Y3ScPt4Ag4 (Cm), +1.2% uniaxial strain along [100] by DFT-r2SCAN => lattice constant a 9.155 Å, lattice constant b 11.08 Å, lattice constant c 5.227 Å, density 10.62 g/cm³, mean distance to the nearest neighbour 2.803 Å, shortest distance from Y to its first shell of neighbours 2.852 Å